Simulation summary

Formula; Symmetry; Method; Result
Ti2Ta4Nb5; P-1; r²SCAN; "closest Nb–Nb contact distance 2.82 Å; d_NN(Ta–Nb) 2.82 Å; closest Ta–Ta contact distance 2.82 Å; d_NN(Ti–Nb) 2.83 Å"
K4Pu3SbTe8; R-3m; r²SCAN+rVV10; "d_NN(Sb–Te) 3.10 Å; d_NN(Pu–Te) 3.15 Å; d_NN(K–Te) 3.49 Å"
TlAc4I5; C2/m; r²SCAN+rVV10; "d_NN(Tl–Ac) 3.20 Å; d_NN(Ac–I) 3.38 Å"
Sr5Rh14B10; Fmmm; r²SCAN; "d_NN(Rh–B) 2.14 Å; d_NN(Sr–B) 3.00 Å; closest Sr–Sr contact distance 3.01 Å"
V2NiPd9; P4/mmm; r²SCAN; "d_NN(V–Pd) 2.67 Å; d_NN(Ni–Pd) 2.73 Å; closest Pd–Pd contact distance 2.73 Å"
BiCu6S6; Cm; r²SCAN; "d_NN(Cu–S) 2.15 Å; d_NN(Bi–S) 2.77 Å"
C17H11BrN2; P-1; r²SCAN+rVV10; "d_NN(C–H) 1.07 Å; d_NN(C–N) 1.32 Å; closest C–C contact distance 1.37 Å; d_NN(C–Br) 1.90 Å"
CaPt2SnSb; P21/m; r²SCAN; "d_NN(Pt–Sb) 2.60 Å; d_NN(Pt–Sn) 2.68 Å; d_NN(Ca–Pt) 3.13 Å"
Fe2Sb; I4/mmm; r²SCAN; "closest Fe–Fe contact distance 2.48 Å; d_NN(Fe–Sb) 2.73 Å"
SrIrGe3; I4mm; r²SCAN; "d_NN(Ir–Ge) 2.40 Å; d_NN(Sr–Ge) 3.29 Å"
YBiS; P4/nmm; r²SCAN+rVV10; "d_NN(Y–S) 2.68 Å; closest Bi–Bi contact distance 3.31 Å"
Ca6RhGa2; P-62m; r²SCAN; "d_NN(Ca–Rh) 2.90 Å; d_NN(Ca–Ga) 3.25 Å"
Ba2CdPuO6; P21/c; r²SCAN; "d_NN(Pu–O) 2.06 Å; d_NN(Cd–O) 2.28 Å; d_NN(Ba–O) 2.70 Å"
Cu14ZnGe; Amm2; r²SCAN; "closest Cu–Cu contact distance 2.52 Å; d_NN(Cu–Ge) 2.54 Å; d_NN(Cu–Zn) 2.54 Å"
Bi2ZnTiO6; Cm; r²SCAN+rVV10; "d_NN(Ti–O) 1.70 Å; d_NN(Zn–O) 1.96 Å; d_NN(Bi–O) 2.15 Å"
MgZrZn6; Amm2; r²SCAN; "closest Zn–Zn contact distance 2.61 Å; d_NN(Zr–Zn) 2.80 Å; d_NN(Mg–Zn) 2.81 Å"